First-principles data

At the HLE17 level, AgAl3P2Se2 (P-4m2) shows a calculated energy gap of 2.4 eV. At the DFT-r2SCAN level, Zr3Ru (Pm-3n) shows a heat of formation of -0.2 eV per atom. At the HSE06+D3(BJ) level, PSe2 (R-3m) shows a mean density of states in a window of roughly ±0.2 eV centred on EF of 0.359 states/eV per atom. At the DFT-PBEsol level, Sr2Mn3Sb2O2 (I4/mmm) (no spin) shows a mean density of states in a window of roughly ±0.4 eV centred on EF of 1.153 states/eV per atom and a ΔE vs. FM start of 606.9 meV per Mn atom. According to DFT-r2SCAN, Nb2V2CN3 (Cmmm) has a heat of formation of -1.0 eV per atom. According to DFT-PBEsol, Ti4MoRh3 (P4/mmm) has a heat of formation of -0.6 eV per atom. According to PET-OMat-S (machine-learned potential), NbCu7 (Fm-3m) has a modulus of rigidity (Hill average) of 37.39 GPa, a VRH Young's modulus of 102.8 GPa, an elastic modulus C11 of 163.6 GPa, an elastic modulus C12 of 123.7 GPa, an elastic modulus C44 of 56.86 GPa and a Hill-averaged Poisson ratio of 0.375. According to DFT-PBEsol, Zr3NbTi2Ge4 (Amm2) has a spectral reflectance at 589 nm of 50.81 %, an index of refraction at 589 nm of 3.478, a 589 nm extinction coefficient of 2.869, an index of refraction at 193 nm of 2.020 and a 193 nm extinction coefficient of 2.833. According to DFT-HSE06, ScGaGe (Cmcm) (remark: doubtful: it includes the strain energy of another functional's geometry) has a heat of formation of -0.6 eV per atom. According to DFT-r2SCAN, Ni2AgRu4 (Imm2) has a V/N of 13 Å^3/atom. According to rMS-RPBEl, LuNiZn4 (F-43m) (on the lattice of LuRuZn4) has a mean density of states in a window of roughly ±0.2 eV centred on EF of 0.597 states/eV per atom. According to DFT-HSE06, Ba5Mg (Cmmm) has a calculated energy gap of 0.0 eV. At the HSE03 level, Ag3Cd (Pm-3m) shows a mean density of states in a window of roughly ±0.2 eV centred on EF of 0.233 states/eV per atom and a mean carrier speed at the Fermi energy of 15.46 10⁵ m/s. At the DFT-PBEsol level, Cd2Hg3ZnTe6 (Cm) (at 4 GPa) shows a V/N of 31 Å^3/atom. At the mBJ level, scheelite SrWO4 (I41/a) (+3% uniaxial strain along [110], other dimensions held) shows a CBM effective mass of 3.78 mₑ. At the r2SCAN-L level, Ta2Cr3Ni (R-3m) shows a mean density of states in a window of roughly ±0.2 eV centred on EF of 1.366 states/eV per atom. At the DFT-r2SCAN level, Hf2MoAs6 (C222) shows a heat of formation of -0.3 eV per atom. According to DFT-r2SCAN, Cd5Hg2STe6 (Cm) has a volumetric mass density of 6.186 g/cm3, a mean NN distance of 2.759 Å, a lattice parameter along the a axis of 15.16 Å, a cell length b of 4.582 Å, a c-axis lattice parameter of 13.67 Å and a conventional unit cell angle β of 95.51 deg. According to WC, Zr5Cu2In (I4/mmm) has a mean density of states in a window of roughly ±0.2 eV centred on EF of 0.864 states/eV per atom. According to DFT (LDA), CaAlF6 (Fm-3m) has a heat of formation of -3.5 eV per atom. At the TASK level, Ag2CrO2 (P-3m1) (spins parallel) shows a net magnetic moment μ of 0.5 μ_B/atom. At the DFT-r2SCAN level, Zr3NbAl2C2 (P3m1) shows a mean density of states in a window of roughly ±0.2 eV centred on EF of 0.364 states/eV per atom. According to DFT-PBEsol, Li2O (Pnma) (-3% biaxial strain in the (100) plane) has an E(ε) − E(0) of 9.527 meV per atom and a mean biaxial stress (tension positive) of -6.432 GPa. At the DFT (LDA) level, Rh3Ga (I4/mmm) shows a V/N of 13 Å^3/atom. At the EAM (force field) level, TaW2Pt (Fm-3m) shows a K0 of 248 GPa. According to DFT-r2SCAN, Nb5Mo (Cmmm) (at 16 GPa) has a V/N of 16 Å^3/atom. According to DFT-PBEsol, Ga3Al3N4P2 (P3m1) (-3% uniaxial strain along [11-20]) has a mean density of states in a window of roughly ±0.4 eV centred on EF of 0.095 states/eV per atom, an E(ε) − E(0) of 7.203 meV per atom and an axial stress under uniaxial loading (tensile positive) of -5.707 GPa. At the SevenNet-l3i5 (machine-learned potential) level, VCo7 (P-6m2) shows a K0 of 161 GPa. At the N12 level, Li7Ni3 (C2/m) (on the lattice of Pd7Ni3) shows a mean density of states in a window of roughly ±0.2 eV centred on EF of 0.488 states/eV per atom. According to DFT-r2SCAN, EuCu2Al (R-3m) has a lowest Γ-point phonon frequency excluding acoustic modes (imaginary reported as negative) of 75.63 cm-1. At the rev-vdW-DF2 level, WTi2S6 (P-6m2) shows a V/N of 19 Å^3/atom. According to PET-OMAD-S (machine-learned potential), CaIn2BaCl6 (R3) has a lowest Γ-point phonon frequency excluding acoustic modes (imaginary reported as negative) of 44.69 cm-1.